DFT results

orthorhombic HfW₂TiSi₄ in Pmm2, (001) plane strained biaxially by +2.4%, remaining dimensions unchanged; DFT (LDA) (remark: doubtful); energy relative to the unstrained structure: 23.77 meV atom⁻¹
tetragonal AlInScN₃ in I4mm, uniaxial ε_[110] = +2%, ε⊥ = 0; DFT-PBEsol; energy relative to the unstrained structure: 4.021 meV atom⁻¹; σ (uniaxial, tension positive): 5.976 GPa
tetragonal SnPbSeTe in P4/mmm, uniaxial ε_[110] = +2%, ε⊥ = 0; DFT-PBE; energy relative to the unstrained structure: 4.161 meV atom⁻¹; σ (uniaxial, tension positive): 1.981 GPa
WTe2, sheet, +1.6% biaxial strain in its plane; SevenNet-0 (machine-learned potential); energy relative to the unstrained structure: 3.593 meV atom⁻¹; average in-plane stress (tensile positive): 0.932 N/m
orthorhombic Al₄GaP₃As₂ in Imm2, (001)-plane biaxial strain: +2%; CHGNet 0.3.0 (machine-learned potential); energy relative to the unstrained structure: 2.375 meV atom⁻¹; half-trace of the in-plane stress tensor (compression negative): 0.829 GPa
hexagonal CuCo in P6̄m2, (101̄0)-plane biaxial strain: +0.8%; MEAM (force field); energy relative to the unstrained structure: 1.300 meV atom⁻¹; half-trace of the in-plane stress tensor (compression negative): 2.215 GPa
In4AlGa3N7P in Pm, +4.5% biaxial strain in the (001) plane, other dimensions held; GFN1-xTB (tight binding); energy relative to the unstrained structure: 33.28 meV atom⁻¹; half-trace of the in-plane stress tensor (compression negative): 6.785 GPa
monoclinic Al₄CdO₇ in C2/c, uniaxially strained by +1.2% along [100]; DFT-r2SCAN; energy relative to the unstrained structure: 0.666 meV atom⁻¹; σ (uniaxial, tension positive): 1.610 GPa
monoclinic Nb₂O₅ in P2/m, uniaxial ε_[010] = -3%, ε⊥ = 0; DFT-r2SCAN; energy relative to the unstrained structure: 21.20 meV atom⁻¹; σ (uniaxial, tension positive): -15.43 GPa
rhombohedral Pt₃AlAgO₈ in R3m, (0001) plane strained biaxially by +2%, remaining dimensions unchanged; DFT-PBEsol; energy relative to the unstrained structure: 11.03 meV atom⁻¹; half-trace of the in-plane stress tensor (compression negative): 7.724 GPa
rhombohedral ordered CdS₀.₅Te₀.₅ in R3m, uniaxially strained by +1% along [11̄00]; PET-MAD-S 1.6+D3(BJ) (machine-learned potential); energy relative to the unstrained structure: 0.413 meV atom⁻¹; σ (uniaxial, tension positive): 0.430 GPa
Ti2CrCN2 in P-3m1, -0.75% biaxial strain in the (11-20) plane; PET-OMat-S (machine-learned potential); energy relative to the unstrained structure: 1.745 meV atom⁻¹; half-trace of the in-plane stress tensor (compression negative): -3.933 GPa
In2PAs in R3m, +1.2% biaxial strain in the (0001) plane; PET-OMAD-S (machine-learned potential); energy relative to the unstrained structure: 3.003 meV atom⁻¹; half-trace of the in-plane stress tensor (compression negative): 1.437 GPa
orthorhombic SnTi₂Ba₃O₉ in Cmmm, shear strain of +3.38% between the [010] and [100] directions; SevenNet-0 (machine-learned potential); energy relative to the unstrained structure: 4.183 meV atom⁻¹; shear stress: 2.910 GPa
orthorhombic Ta₃CN₂ in Amm2, (010)-plane biaxial strain: +0.5%; PET-OMAD-S (machine-learned potential); energy relative to the unstrained structure: 0.956 meV atom⁻¹; half-trace of the in-plane stress tensor (compression negative): 2.704 GPa
orthorhombic CuPt₅Mn₆ in Pmmm, (010)-plane biaxial strain: -2.4%; MACE-MPA-0 (machine-learned potential); energy relative to the unstrained structure: 6.818 meV atom⁻¹; half-trace of the in-plane stress tensor (compression negative): -3.054 GPa
rhombohedral FeBiO₃ in R3c, (0001)-plane biaxial strain: +0.5%; DFT-PBE (remark: not the ground state; doubtful); energy relative to the unstrained structure: 0.509 meV atom⁻¹; half-trace of the in-plane stress tensor (compression negative): 1.085 GPa
ZnInAlO4 in Imma, +1.12% shear strain between [100] and [001]; DFT-PBE; energy relative to the unstrained structure: 0.433 meV atom⁻¹; shear stress: 1.073 GPa
trigonal Al₃Ga₃N₃As₂P in P31m, (0001)-plane biaxial strain: -2.4%; PET-OMat-S (machine-learned potential); energy relative to the unstrained structure: 9.775 meV atom⁻¹; half-trace of the in-plane stress tensor (compression negative): -3.938 GPa
V2TaNbO8 in C2/m, -3% biaxial strain in the (100) plane; PET-OMat-S (machine-learned potential); energy relative to the unstrained structure: 18.26 meV atom⁻¹; half-trace of the in-plane stress tensor (compression negative): -8.177 GPa
tetragonal MoGeSi in I4mm, (001)-plane biaxial strain: -1%; PET-MAD-S 1.6 (machine-learned potential); energy relative to the unstrained structure: 3.722 meV atom⁻¹; half-trace of the in-plane stress tensor (compression negative): -4.215 GPa
monoclinic V₂NbTaO₁₀ in Pm, shear strain of +2.25% between the [010] and [100] directions; SevenNet-0 (machine-learned potential); energy relative to the unstrained structure: 0.813 meV atom⁻¹; shear stress: 0.894 GPa
InNaO in P4/mmm, +1% biaxial strain in the (001) plane; PET-OMAD-S (machine-learned potential); energy relative to the unstrained structure: 0.966 meV atom⁻¹; half-trace of the in-plane stress tensor (compression negative): 0.913 GPa
trigonal ordered In₀.₅Ga₀.₅As in P3m1, (0001)-plane biaxial strain: -0.5%; DFT-PBEsol; energy relative to the unstrained structure: 0.522 meV atom⁻¹; half-trace of the in-plane stress tensor (compression negative): -0.659 GPa
tetragonal VMnLiF₆ in P4₂nm, (110)-plane biaxial strain: -0.75%; PET-OMat-S (machine-learned potential); energy relative to the unstrained structure: 0.648 meV atom⁻¹; half-trace of the in-plane stress tensor (compression negative): -1.163 GPa
hexagonal Fe₄TaHf in P6₃mc, (0001) plane strained biaxially by +1.5%, remaining dimensions unchanged; DFT-PBE (remark: doubtful); energy relative to the unstrained structure: 5.783 meV atom⁻¹
ZB GaAs, (001) plane strained biaxially by -3%, remaining dimensions unchanged; MACE-MPA-0 (machine-learned potential); energy relative to the unstrained structure: 21.27 meV atom⁻¹; half-trace of the in-plane stress tensor (compression negative): -5.156 GPa
WReO6 in P4/mmm, -3.6% biaxial strain in the (001) plane, other dimensions held; SevenNet-0 (machine-learned potential); energy relative to the unstrained structure: 84.31 meV atom⁻¹; half-trace of the in-plane stress tensor (compression negative): -29.77 GPa
monoclinic LiSbS₂ in C2/c, (100)-plane biaxial strain: -0.5%; DFT-PBEsol; energy relative to the unstrained structure: 0.300 meV atom⁻¹; half-trace of the in-plane stress tensor (compression negative): -0.419 GPa
Ru2CoNiAl4 in R-3m, +1.2% uniaxial strain along [0001]; PET-OMat-S (machine-learned potential); energy relative to the unstrained structure: 1.603 meV atom⁻¹; σ (uniaxial, tension positive): 3.322 GPa
ScMn5Sn2C2 in I4/mmm, -1.5% biaxial strain in the (110) plane; MACE-MPA-0 (machine-learned potential); energy relative to the unstrained structure: 4.059 meV atom⁻¹; half-trace of the in-plane stress tensor (compression negative): -3.387 GPa
monoclinic W₄VGe₃Si₇ in Cm, (100)-plane biaxial strain: -3.6%; PET-OMat-S (machine-learned potential); energy relative to the unstrained structure: 57.34 meV atom⁻¹; half-trace of the in-plane stress tensor (compression negative): -19.50 GPa